| Compound | Symmetry | Method | Calculated bandgap [eV] |
|---|---|---|---|
| rubidium uranate | No. 139 | HSE06 | 3.80 |
| NaSr2AlAs3 | C2/m | HSE06 | 0.62 |